The (11-20) surface of Ga3Al2N3P2 (R3m) (6.8 Å film) was studied in GGA-PBEsol, where its ionization potential equals 5.15 eV.
the Ca₂AgAuAs₂(112̄0) surface (P6̄m2) (4.4 Å thick layer) was studied in r²SCAN, where its ionization potential equals 4.07 eV.
the CsLi₂Sb(100) surface (Pmmn) (19.1 Å thick layer) was studied in HISS+SOC, where its ionization potential equals 3.70 eV.
Within r2SCAN+D3(BJ), a free-standing 2D crystal of RhSbSe₄ (C2/m) (layer count 4) is found to have an ionization potential of 5.61 eV.
the ScBi₃Se₆(010) surface (P2₁/m) (8.0 Å thick layer) was studied in SOGGA, where its ionization potential equals 5.26 eV.
The (100) surface of GaAl2P2Sb (I-4m2) (4.0 Å film) was studied in HLE16, where its ionization potential equals 6.12 eV.
Within vdW-DF2, the MgCuP(112̄0) surface (P6₃mc) (9.9 Å thick layer) (remark: doubtful: the cells may differ in a second way, such as a distortion that only some of them made, so their differences needn't come from the stated change) is found to have an ionization potential of 4.44 eV.
the AgCuGeSe₃(010) surface (Cc) (18.1 Å thick layer) was studied in r²SCAN, where its ionization potential equals 5.16 eV.
A free-standing 2D crystal of In₂S₂Se (R3̄m) (1L) was studied in r2SCAN+D3(BJ), where its ionization potential equals 6.89 eV.
Within DFT-LDA, a (112̄0) surface slab of ordered K₀.₅Na₀.₅GeAs (~8 Å thick, outermost Na replaced by Li) (remark: doubtful: the cells may differ in a second way, such as a distortion that only some of them made, so their differences needn't come from the stated change) is found to have an ionization potential of 3.06 eV.
A free-standing 2D crystal of ordered YOBr₀.₅I₀.₅ (P4mm) (layer count 2) was studied in DFT-LDA, where its ionization potential equals 6.32 eV.
A sheet of TiSn3S8 (P2/m) (1 layer) was studied in HSE06+D3, where its ionization potential equals 7.07 eV.
The (010) surface of CdHg4Te5 (Imm2) (11.5 Å film) was studied in HLE16, where its ionization potential equals 6.45 eV.
Within vdW-DF3-opt1, a free-standing 2D crystal of ordered Sn₀.₈Ge₀.₂SSe (Cm) (layer count 2) (remark: doubtful) is found to have an ionization potential of 6.42 eV.
Within DFT-LDA, the (110) surface of CaGaI3 (C2/m) (12.9 Å film) is found to have an ionization potential of 6.11 eV.
The point defect Bi_Pt (site 4 of 4) in a sheet of ordered PtS₀.₇₅Se₁.₂₅ (doped with 8.33% bismuth) was studied in HSE (remark: doubtful), where its ionization potential equals 5.47 eV.
A (001)-oriented surface of powellite (calcium molybdate) (5.7 Å thick layer) was studied in rev-vdW-DF2, where its ionization potential equals 7.53 eV.
Within GGA-PBEsol, the point defect Va_F⁰ (next to 2 Ni) in a sheet of NiBi₂F₈ (33-site supercell) is found to have an ionization potential of 5.07 eV.
Within HSE12, a (100) surface slab of KNa₂VO₄ (thickness: approx. 14 Å, indexing: ordered cell, substitution: S for outermost O) is found to have an ionization potential of 7.26 eV.
the ordered PbSn₂S₁.₅Se₁.₅(110) surface (P2/m) (10.8 Å thick layer) was studied in GGA-PBEsol, where its ionization potential equals 4.64 eV.
the ordered GaP₀.₆As₀.₄(010) surface (Imm2) (9.8 Å thick layer) was studied in rSCAN, where its ionization potential equals 5.52 eV.
Within GGA-PBEsol, the ordered CdSe₀.₈Te₀.₂(100) surface (I4̄) (4.9 Å thick layer) is found to have an ionization potential of 5.60 eV.
The (100) surface of CsNaTe (P4/nmm) (7.9 Å film) was studied in HISS, where its ionization potential equals 4.41 eV.
Within DFT-LDA, a free-standing 2D crystal of V₂MnBr₆ (C2/m) (1L) (remark: not the ground state) is found to have an ionization potential of 4.65 eV.